Crystal  Space group  Case  Theory  Electron affinity (EA) [eV]
cadmium mercury telluride (Cd2HgTe3)  I-4m2  (100) surface, slab thickness = 4.7 Å  DFT-LDA  3.88